Computed values

* amorphous Ge36Sb28Te36: r²SCAN with HSE06's shift (remark: a learned potential made the glass; this method failed a lab check: Tauc gap, between like materials) computed Tauc-plot optical bandgap 0.373 eV